| Crystal | Symmetry | Case | Method | Remark | Result |
|---|---|---|---|---|---|
| monoclinic In$_{2}$Hg$_{3}$Se$_{6}$ | C2 | gap: HSE06, wavelength: 589, thickness: 500 | r²SCAN with independent particles and HSE06's gap, where absorption reaches 1 per μm | - | E(α = 1 μm⁻¹) 1.09 eV |
| CaAu2Sn3 | C2/m | - | r²SCAN | - | D$_{calc}$ 8.95 g cm⁻³; formation energy with respect to competing phases 55 meV/atom; cohesion energy 3.51 eV/atom; electronic DOS g(E$_{F}$) 0.37 per eV per atom |
| Ag16ScIn7B8S32 | I-4 | - | HSE06 | - | cell volume per atom 20.3 Å³/atom |
| Bi8In7AlO24 | P1 | - | r²SCANh | - | total magnetic moment per atom 0.00 Bohr magnetons per atom |
| orthorhombic GaLa$_{3}$O$_{6}$ | Cmc2$_{1}$ | neutral $\mathrm{v_{La}}$, lanthanum chemical potential at its upper limit | r²SCAN | - | ΔE$_{f}$ 12.52 eV |
| triclinic Zn$_{3}$Mg$_{8}$CaTe$_{12}$ | P1 | - | r²SCAN+rVV10 | - | shear elastic modulus 13 GPa; Young's modulus 35 GPa |
| rhombohedral YLa$_{3}$O$_{6}$ | R$\bar{3}$ | - | DD-r²SCANH with spin-orbit coupling | - | calculated energy band gap 6.36 eV |
| Hf8C2O | C2/m | (100) surface | r²SCAN | - | electron work function 3.66 eV |
| orthorhombic Cd$_{2}$BaO$_{3}$ | Pmmn | neutral $\mathrm{v_{O}}$ | r²SCAN | - | change in total supercell magnetisation on introducing a vacancy 0.00 Bohr magnetons |
| MnFeSi2 | P21 | (010) surface | PET-MAD, on structures that it relaxed and DFT didn't | on the MnSi side of (010), nearest to Mn | NH$_{3}$ dissociation barrier from the adsorbed state, with energies and relaxed structures from a machine-learned interatomic potential 1.34 eV; transition-state energy for NH$_{3}$ dissociation (MLIP energies and geometries) -0.07 eV |
| Pd3Zn | Pm-3m | - | HSE06 | - | calculated energy band gap 0.00 eV |
| tetragonal Ag$_{2}$SeF$_{6}$ | P4$_{2}$/mnm | - | HSE06 | - | calculated energy band gap 4.25 eV |
| Ga2SiTe | I-42d | - | the study of doping limits (r²SCAN, against HSE06's band edges) | - | n-type pinning energy below the CBM 0.49 eV; p-type Fermi level limit above E$_{v}$ 0.07 eV |
| monoclinic Sr$_{3}$B$_{2}$S$_{6}$ | C2/c | - | r²SCANh | - | calculated energy band gap 3.28 eV |
| tetragonal RhMn$_{2}$ | I4/mmm | - | r²SCAN | - | total magnetic moment per atom 0.00 Bohr magnetons per atom |
| hexagonal Hf$_{2}$InSc$_{2}$N$_{3}$ | P6$_{3}$/mmc | - | r²SCAN | - | cell volume per atom 14.2 Å³/atom |